| Compound | Case | Method | Remark | Shortest Al–Co bond length between adsorbate and surface [angstrom] | Shortest Al(adsorbate)–Al(surface) bond length [angstrom] | Shortest I–Co bond length between adsorbate and surface [angstrom] | Shortest I–Al bond length between adsorbate and surface [angstrom] | d(Al–C) in the adsorbate [angstrom] | d_max(C-C) within the adsorbate [angstrom] |
|---|---|---|---|---|---|---|---|---|---|
| Al(N,N'-diisopropylacetamidinato)I2 on Al/Co-terminated CoAl(110) | iPr-amd: N,N'-diisopropylacetamidinate | rev-vdW-DF2 | an adsorbate has partly split | 2.42 | 2.88 | 2.55 | 3.03 | 2.36 | 1.53 |